First-principles data

compound; symmetry; system; theory; result
GaIn6P7; R3m, no. 160; -0.8% (0001) biaxial strain; PET-OMat-S (machine-learned potential); "strain energy 1.293 meV per atom; average in-plane stress (tensile positive) -1.044 GPa"
LaOBiSe2; P4/nmm, no. 129; -; SevenNet-l3i5+D3(BJ) (machine-learned potential); atomic volume 24 Å3/atom
Ba2ZrPbO6; I4/m, no. 87; -0.8% (001) biaxial strain; GGA-PBEsol; "cell parameter a 5.896 Å; cell parameter along the c axis 8.549 Å; density 7.478 g/cc; nearest-neighbor distance averaged over all atoms 2.221 Å; shortest O–neighbor distance in the first coordination shell 2.071 Å; longest O–neighbour distance in the first coordination sphere 2.187 Å"
wurtzite CuI; P63mc; -; MACE-MPA-0+D3(BJ) (machine-learned potential); lowest optical-branch frequency at the BZ center (negative for an imaginary mode) 33.73 cm^-1